First-principles data

Q: What does r2SCAN+rVV10 give for an O atom (bonded to 3 Pt of the surface) of the adsorbed product of the step OH* → O* + H* (earlier: OH is adsorbed alone) on clean Pt(111) surface (surface concentration Γ = 0.94 nm⁻²) (remark: the program warned about the relaxation's electronic state; the product may have lower forms)?
A: The shortest O–Pt_surf bond distance is 2.02 Å, the longest adsorbate–surface O–Pt bond is 2.03 Å and the height along the surface normal, measured from the adsorbate-free slab's topmost heavy atom is 1.1 Å.